[a dielectric-dependent hybrid + SOC] AgNbO3/NaSbO3 heterojunction (substrate: NaSbO3(001)) (remark: this method failed a lab check: barrier for electrons): electron barrier from the first layer into the second = -0.138 eV
[HSE06 + SOC] GaSb/In0.625Al0.125Ga0.25As heterojunction (substrate: GaSb(110)): electron barrier from the first layer into the second = -0.909 eV, hole barrier from the first layer into the second = 0.546 eV, theoretical first layer's gap = 0.593 eV, theoretical second layer's gap = 0.230 eV
[HSE06 + SOC] In0.5Ga0.5As/In0.875Ga0.125As0.25P0.75 on InP(001): electron barrier from the first layer into the second = 0.187 eV, hole barrier from the first layer into the second = 0.295 eV, theoretical first layer's gap = 0.652 eV, theoretical second layer's gap = 1.13 eV
[a dielectric-dependent hybrid + SOC] BaTi0.75Hf0.25O3/SrHfO3 heterojunction (substrate: SrHfO3(001)) (remark: this method failed a lab check: barrier for electrons): electron barrier from the first layer into the second = 2.38 eV